(001)-oriented LiBeN surface (No. 14), 7.1-Å-thick slab | HSE06 | calculated band gap: 2.35 eV
KLa2MnO5 (Immm) | HISS (remark: doubtful) | calculated band gap: 1.93 eV